DFT results

Within r2SCAN+rVV10, ferroelectric orthorhombic (Pca2_1) Hf0.5Zr0.5O2(111) sandwiched between short-circuited Pt(111) electrodes (6 cation planes thick, ordered alloy, fcc Pt strained to fit the film, abrupt single-domain model, polarization counted from cubic fluorite, with 1/2 N added for each outermost cation at its top interface, polarized away from the top interface, at the interface that the polarization points away from) (remark: not checked against measurements; an electrode reconstructed) is found to have a greatest height of the film's O beyond its outermost cations of 1.31 Å.